Computed values

We ran WC on a neutral Ga-on-P antisite (site 1 of 5) in Ga6P5Sb in P3m1, trigonal (48-atom cell, chemical potentials of the pure elements) (remark: doubtful: it includes the strain energy of another functional's geometry) and found that its formation enthalpy is 1.4 eV.

When a neutral Kr interstitial in Mg3Si2 in P4/mbm (40-atom cell, Si-rich) is calculated with r²SCAN (remark: doubtful), the formation enthalpy is 4.4 eV.